First-principles data

transition-state theory on r2SCAN+rVV10 (no better than guessing on published processes) run on bare W(110) versus amorphous SiO2 with 4.1 OH per nm², initial uptake of HfCl4 after the inhibitor 1-hexyne (100 Pa; a layer with a one-molecule gap in each cell wherever it stays), precursor at 10 Pa (remark: this method missed its lab check on sticking probabilities; first steps on ideal surfaces, not a film's selectivity; one patch of a glass that a learned potential made; the limits are for a further step that takes 1 s or no time; the slab has a lower form; this approach missed its lab check on selectivity; uptake on W(110) is rough) finished: minimum log10 ratio of the uptake rate on W(110) to that on SiO2 at 250 °C = -14.6, minimum log10 ratio of the uptake rate on W(110) to that on SiO2 at 350 °C = -15.1, upper limit of the common logarithm of the uptake rate on W(110) divided by that on SiO2, 250 °C = -13.3, upper limit of the common logarithm of the uptake rate on W(110) divided by that on SiO2, 350 °C = -11.8